DFT results

## interstitial H near the interface of nitrided SiO2 on Si(110), 0.5 Å into the amorphous SiO2 from interface 1, bonded to 1 N at charge +1, bonded to 1 Si at charge -1
TASK results
remark: one site in one model; a metastable level in HSE06; the H stays a proton, with its electrons on the stack's own atoms; the same calculation in HSE06 missed its lab check
transition level above valence band of Si (0/-1): 0.61 eV

## a Si vacancy near the interface of HfO2/SiO2 on Si(110), 4.4 Å into the Si from interface 1, the upper (110) face of Si against SiO2, at a site bonded to 4 Si
TASK results
remark: one site in one model; a nearby site is lower; a lower state of another sort isn't counted; the same calculation in HSE06 missed its lab check
transition level above valence band of Si (0/-1): 0.53 eV
transition level above valence band of Si (-1/-2): 0.81 eV

## complex of hydrogen with silicon-site platinum close to where Si4O5N2 meets (001)-oriented Si, at a depth of 3.4 Å in the Si from interface 1
TASK results
remark: one site in one model; one charge is only metastable; not checked against measurements
transition level above valence band of Si (-1/-2): 1.24 eV

## substitutional In on the Si site near the Si(001) surface covered with Si3N4, at a depth of 3.9 Å in the Si from interface 1
HISS results
remark: one site in one model; a metastable level in HSE06; the same calculation in HSE06 missed its lab check
transition level above valence band of Si (+1/0): 0.67 eV
transition level above valence band of Si (0/-1): 0.25 eV